Computed values

When AlGaIn2Sb4 at a strain of −1.2% is calculated with DFT (PBEsol), the energy above the binaries is 12.2 meV per atom.
When Ga3InAs3P at +1.2% strain is calculated with DFT (PBEsol), the energy above the binaries is 28.9 meV per atom.
We ran DFT (PBEsol) on a 10-µm-thick 3C-C drift layer doped to 5 × 10¹⁶ cm⁻³ and found that its energy above the binaries is 0.0 meV per atom.
When a 0.7-µm-thick In2AsP layer doped at 1 × 10¹⁵ cm⁻³ is calculated with DFT (PBEsol), the energy above the binaries is 5.9 meV per atom.
We ran DFT (PBEsol) on 1.4 µm of Al4AsSb3, doped to 2.2e16 cm⁻³ and found that its energy above the binaries is 23.0 meV per atom.
We ran DFT (PBEsol) on GaIn3Sb4 at a strain of −1.4% and found that its energy above the binaries is 10.3 meV per atom.
We ran DFT (PBEsol) on In4P3Sb at a strain of −2% and found that its energy above the binaries is 41.3 meV per atom.
When a 0.92-µm-thick Ga4AsP3 layer doped at 1 × 10¹⁵ cm⁻³ is calculated with DFT (PBEsol), the energy above the binaries is 6.5 meV per atom.
We ran DFT (PBEsol) on 0.6 µm of AlAs, doped to 2e15 cm⁻³ and found that its energy above the binaries is 0.0 meV per atom.
We ran DFT (PBEsol) on a 0.66-µm-thick Al3InP4 layer doped at 1 × 10¹⁵ cm⁻³ and found that its energy above the binaries is 8.6 meV per atom.
When InAs at a strain of +1% is calculated with DFT (PBEsol), the energy above the binaries is 0.0 meV per atom.
When 1 × 10¹⁶ cm⁻³ doped 4H-BN with a thickness of 6 µm is calculated with DFT (PBEsol), the energy above the binaries is 6.9 meV per atom.
We ran DFT (PBEsol) on 20 µm of 2H-Al2AsP, doped to 4e15 cm⁻³ and found that its energy above the binaries is 10.5 meV per atom.
We ran DFT (PBEsol) on a 10-µm-thick 2H-AlGaN2 drift layer doped to 2 × 10¹⁶ cm⁻³ and found that its energy above the binaries is 7.9 meV per atom.
When Ga4P3Sb (thickness 0.8 µm, doping 1e16 cm⁻³) is calculated with DFT (PBEsol), the energy above the binaries is 60.5 meV per atom.
When 2e15 cm-3 doped 2H-GaN of thickness 20 µm is calculated with DFT (PBEsol), the energy above the binaries is 0.0 meV per atom.